Computed values

[r2SCAN] Rb2FrI2Br (Cm, monoclinic) (remark: doubtful): mh* (harmonic average over directions) = 1.789 m_e
[PBEsol] LuKO2 (P63/mmc, hexagonal): mh* (harmonic average over directions) = 1.210 m_e, G_Hill = 56.56 GPa, E_VRH = 141.0 GPa, single-crystal elastic constant C11 = 212.8 GPa, single-crystal elastic constant C12 = 56.86 GPa
[r2SCAN+D3(BJ)-ATM] Zn2SiGeN4 (Pc, monoclinic): mh* (harmonic average over directions) = 1.082 m_e
[LDA] SnPb3Se3Te (R3m): mh* (harmonic average over directions) = 0.421 m_e
[AK13] Ge2Sn4Se5Te (P3m1, trigonal): mh* (harmonic average over directions) = 1.533 m_e
[PBEsol] ZrLiKF6 (P312, trigonal) (remark: doubtful): mh* (harmonic average over directions) = 7.492 m_e
[LDA] Ag2MgSiS4 (I-42m, tetragonal) (remark: doubtful): mh* (harmonic average over directions) = 0.524 m_e
[r2SCAN] Ca4P2ClI (R-3m, rhombohedral): mh* (harmonic average over directions) = 0.772 m_e
[TASK] SrO3 (Aea2, orthorhombic): mh* (harmonic average over directions) = 2.198 m_e
[PBEsol] CdBeSi2P4 (I-4, tetragonal): mh* (harmonic average over directions) = 0.304 m_e, G_Hill = 52.19 GPa, E_VRH = 131.1 GPa, single-crystal elastic constant C11 = 137.8 GPa, single-crystal elastic constant C12 = 62.40 GPa
[PBEsol] YLaCN2O2 (P3m1, trigonal) (remark: doubtful): mh* (harmonic average over directions) = 1.837 m_e
[r2SCAN+D3(BJ)] CdZnMg2S4 (I-4, tetragonal): mh* (harmonic average over directions) = 0.577 m_e